Computed values

- beta-Ga2O3 (C2/m), Li on Ga's site next to Sn on Ga's site, charge +1, spin 1, on the Ga site with 4 O at a mean 1.84 Å and the Ga site with 6 O at a mean 2.00 Å, about Cs symmetry, nucleus: Ga with 4 O at 1.82 to 1.86 Å, 3.31 Å from the atom with the most spin, mean of 2 alike: PBEsol on HSE06 geometries Voronoi spin population of the atom -0.001 electrons
- zinc-blende indium monophosphide (F-43m, cubic), H_i–V_P center, charge +1, spin 1/2, about Cs symmetry, nucleus: In with 4 P at 2.55 to 2.56 Å, 4.23 Å from the atom with the most spin, mean of 2 alike: hybrid DFT (HSE06) (remark: this charge is never the stable one) Voronoi spin population of the atom 0.019 electrons, s-orbital spin population in the atom's PAW sphere 0.006 electrons, atomic p spin population ρ_p (PAW sphere) 0.011 electrons, d contribution to the site's PAW-sphere spin magnetisation 0.004 electrons
- o-hafnium(IV) oxide (Pca2_1, orthorhombic), F_O–F_O center, charge +1, spin 1/2, on the O site with 3 Hf at a mean 2.10 Å and the O site with 3 Hf at a mean 2.10 Å, about C1 symmetry, nucleus: F with 3 Hf at 2.17 to 2.34 Å, part of the defect, 2.17 Å from the atom with the most spin: hybrid DFT (HSE06) (remark: this charge is never the stable one; the electron may be partly the host's own) Voronoi spin population of the atom 0.008 electrons
- rutile SnO2 (P42/mnm), F on O's site next to Zn on Sn's site, charge 0, spin 1/2, about Cs symmetry, nucleus: Sn with 6 O at 2.03 to 2.09 Å, 4.8 Å from the atom with the most spin, mean of 2 alike: r2SCAN on HSE06 geometries Voronoi spin population of the atom 0.000 electrons
- 4H-carborundum, Cl_C–As_Si center, 4H polytype, charge -1, spin 1/2, on the hexagonal site of C and the hexagonal site of Si, about C1 symmetry, nucleus: Si with 4 C at 1.88 to 1.89 Å, 2.66 Å from the atom with the most spin: r2SCAN on HSE06 geometries Voronoi spin population of the atom 0.060 electrons
- zinc-blende gallium monoarsenide (F-43m, cubic), V_As–Ga_As center, charge 0, spin 1/2, about C1 symmetry, nucleus: Ga with 3 As at 2.47 to 2.50 Å and 1 Ga at 2.58 Å, 2.58 Å from the atom with the most spin: hybrid DFT (HSE06) Voronoi spin population of the atom 0.137 electrons, s-orbital spin population in the atom's PAW sphere 0.034 electrons, atomic p spin population ρ_p (PAW sphere) 0.084 electrons, d contribution to the site's PAW-sphere spin magnetisation 0.006 electrons
- beta-trisilicon tetranitride, point defect Rh_i, charge 0, spin 1/2, about C1 symmetry, nucleus: Si with 4 N at 1.74 to 1.76 Å, 2.52 Å from the atom with the most spin: DD-PBE0 on HSE06 geometries Voronoi spin population of the atom -0.007 electrons
- zircon-type hafnium(IV) silicate, Si_Hf–Si_Hf center, charge +2, spin 1, about C1 symmetry, nucleus: Si with 4 O at 1.60 to 1.70 Å, 1.7 Å from the atom with the most spin: hybrid DFT (HSE06) Voronoi spin population of the atom -0.005 electrons, s-orbital spin population in the atom's PAW sphere -0.004 electrons, atomic p spin population ρ_p (PAW sphere) -0.009 electrons, d contribution to the site's PAW-sphere spin magnetisation 0.002 electrons
- bixbyite yttrium sesquioxide, H_i–Si_Y center, charge +1, spin 1/2, on the Y site with 6 O at a mean 2.28 Å, about C1 symmetry, nucleus: Si with 3 O at 1.66 to 1.67 Å, part of the defect and with the most spin: hybrid DFT (HSE06) (remark: this charge is never the stable one) Voronoi spin population of the atom 0.374 electrons, s-orbital spin population in the atom's PAW sphere 0.094 electrons, atomic p spin population ρ_p (PAW sphere) 0.134 electrons, d contribution to the site's PAW-sphere spin magnetisation 0.025 electrons
- zinc-blende gallium monophosphide (F-43m, cubic), Si_Ga–O_P center, charge -1, spin 1/2, about C1 symmetry, nucleus: P with 4 Ga at 2.35 to 2.57 Å, 2.57 Å from the atom with the most spin: r2SCAN on HSE06 geometries (remark: this charge is never the stable one) Voronoi spin population of the atom 0.043 electrons
- C (Fd-3m), Mg on C's site next to O on C's site, charge +1, spin 3/2, about Cs symmetry, nucleus: C with 3 C at 1.50 to 1.51 Å and 1 Mg at 2.04 Å, 4.27 Å from the atom with the most spin: r2SCAN on HSE06 geometries (remark: the ground state is unsure) Voronoi spin population of the atom 0.352 electrons
- α-aluminum(III) oxide, point defect Pb_Al, charge 0, spin 1/2, about C3 symmetry, nucleus: Pb with 6 O at 2.10 to 2.33 Å, part of the defect and with the most spin: DD-PBE0 on HSE06 geometries Voronoi spin population of the atom 0.348 electrons
- rutile TiO2 (P42/mnm), Ag on Ti's site, charge 0, spin 1/2, about D2h symmetry, nucleus: Ag with 6 O at 2.00 to 2.09 Å, part of the defect and with the most spin: r2SCAN on HSE06 geometries (remark: this charge is never the stable one) Voronoi spin population of the atom 0.376 electrons
- wurtzite AlN (P63mc), B on Al's site next to Y on Al's site, charge -1, spin 1/2, about Cs symmetry, nucleus: Y with 5 N at 2.16 to 2.62 Å, part of the defect, 3.17 Å from the atom with the most spin: hybrid DFT (HSE06) Voronoi spin population of the atom 0.024 electrons, s-orbital spin population in the atom's PAW sphere 0.004 electrons, atomic p spin population ρ_p (PAW sphere) 0.005 electrons, d contribution to the site's PAW-sphere spin magnetisation 0.027 electrons, N_f↑ − N_f↓ in the atom's PAW sphere 0.001 electrons
- A-lanthanum sesquioxide, O_i–Zr_La center, charge +2, spin 1/2, about C1 symmetry, nucleus: La with 8 O at 2.30 to 2.88 Å, 2.88 Å from the atom with the most spin: PBEsol on HSE06 geometries Voronoi spin population of the atom -0.002 electrons
- ordered Hf0.5Zr0.5O2 (Pc, monoclinic), V_O–Sc_Hf center, polar orthorhombic phase, Hf and Zr in alternate (001) planes, charge 0, spin 1/2, on the O site with 2 Hf and 1 Zr at a mean 2.11 Å, about C1 symmetry, nucleus: Hf with 6 O at 2.02 to 2.22 Å, 3.61 Å from the atom with the most spin: PBEsol on HSE06 geometries Voronoi spin population of the atom 0.147 electrons
- alpha-germanium, N_Ge–In_Ge center, at the measured lattice, charge -1, spin 1/2, about C3v symmetry, nucleus: Ge with 4 Ge at 2.45 to 2.48 Å, 4.21 Å from the atom with the most spin, mean of 6 alike: hybrid DFT (HSE06) (remark: the cell is far too small for this state; sensitive to the k-mesh) Voronoi spin population of the atom 0.018 electrons, s-orbital spin population in the atom's PAW sphere 0.006 electrons, atomic p spin population ρ_p (PAW sphere) 0.004 electrons
- diamond cubic elemental silicon (Fd-3m, cubic), Ni_i–S_Si center, charge +1, spin 1/2, about C1 symmetry, nucleus: Si with 1 S at 2.32 Å and 3 Si at 2.34 to 2.37 Å, 4.21 Å from the atom with the most spin: DD-PBE0 on HSE06 geometries Voronoi spin population of the atom 0.056 electrons
- alpha-quartz silicon(IV) oxide (P3_221, trigonal), P_Si–Ga_Si center, charge +1, spin 1/2, about C1 symmetry, nucleus: Si with 4 O at 1.59 to 1.69 Å, 1.69 Å from the atom with the most spin: DD-PBE0 on HSE06 geometries (remark: HSE06, which gave the structure, may spread the hole too far) Voronoi spin population of the atom -0.011 electrons
- zinc-blende SiGe (F-43m), Fe on Si's site, an ordered alloy, charge 0, spin 2, about C3v symmetry, nucleus: Si with 4 Ge at 2.40 to 2.42 Å, 3.92 Å from the atom with the most spin, mean of 3 alike: r2SCAN on HSE06 geometries (remark: a mean over unlike nuclei or directions) Voronoi spin population of the atom 0.015 electrons
- hexagonal gallium mononitride, Zn_Ga–Sc_Ga center, charge 0, spin 1/2, about Cs symmetry, nucleus: Ga with 4 N at 1.94 to 1.95 Å, 4.43 Å from the atom with the most spin, mean of 2 alike: hybrid DFT (HSE06) Voronoi spin population of the atom 0.000 electrons, s-orbital spin population in the atom's PAW sphere -0.001 electrons, d contribution to the site's PAW-sphere spin magnetisation 0.001 electrons
- wurtzite zinc monoxide (P6_3mc, hexagonal), N_O–Cu_Zn center, charge +3, spin 1/2, about Cs symmetry, nucleus: Cu with 2 O at 1.81 Å and 1 N at 1.88 Å, part of the defect, 1.88 Å from the atom with the most spin: PBEsol on HSE06 geometries (remark: may be spin-contaminated) Voronoi spin population of the atom -0.016 electrons